orthorhombic WNb [#65] by PET-MAD-S 1.6 (machine-learned potential) -> atomic volume 16.9 Å³/atom
TiMoC2 [R-3m] by r2SCAN meta-GGA -> atomic volume 10.2 Å³/atom